compound	space group	case	functional	share of the lattice thermal conductivity that is tunnelling between modes at 300 K by the Boltzmann equation in r2SCAN, with one element's mass changed [%]	share of the heat-carrying phonons' scattering that is by four-phonon collisions at 300 K by the Boltzmann equation in r2SCAN, with one element's mass changed [%]	free path beyond which half of the heat is carried at 300 K by the Boltzmann equation in r2SCAN, with one element's mass changed [nm]	lattice thermal conductivity along a at 300 K by the Boltzmann equation in r2SCAN, with one element's mass changed [W/(m K)]	lattice thermal conductivity along b at 300 K by the Boltzmann equation in r2SCAN, with one element's mass changed [W/(m K)]	lattice thermal conductivity along c at 300 K by the Boltzmann equation in r2SCAN, with one element's mass changed [W/(m K)]
CuScTe2	P3m1	temperature: 300, mass of: Cu, mass: 107.9	Boltzmann equation in r2SCAN, with Cu's mass set to 107.9	3.29	12.8	67.5	3.05	3.05	2.43
YTiSbO6	Pna21	temperature: 300, mass of: Y, mass: 175.0	Boltzmann equation in r2SCAN, with Y's mass set to 175	5.99	2.4	59.5	6.74	7.91	10.19
SrB6O4N4	C2/c	temperature: 300, mass of: Sr, mass: 137.3	Boltzmann equation in r2SCAN, with Sr's mass set to 137.3	4.83	16.4	11.5	5.63	18.77	2.60
zinc-blende MgSe	F-43m	temperature: 300, mass of: Se, mass: 127.6	Boltzmann equation in r2SCAN+rVV10, with Se's mass set to 127.6	0.63	14.7	80.8	23.20	23.20	23.20
zinc-blende BP	F-43m	temperature: 300, grain: 20, mass of: P, mass: 14.0	Boltzmann equation in r2SCAN, with P's mass set to 14	0.14	1.5	333.7	509.73	509.73	509.73
ReGaSi	P4/nmm	temperature: 300, mass of: Ga, mass: 28.0	Boltzmann equation in r2SCAN, with Ga's mass set to 28	0.84	2.4	47.3	20.31	20.31	11.79
Mg3TeO6	R-3	temperature: 300, mass of: Mg, mass: 157.2	Boltzmann equation in r2SCAN, with Mg's mass set to 157.2	5.56	7.9	84.1	6.73	6.73	6.04
Lu4HfGe2O12	C2/m	temperature: 300, mass of: Hf, mass: 91.2	Boltzmann equation in r2SCAN, with Hf's mass set to 91.2	3.48	2.7	99.0	12.01	12.94	11.22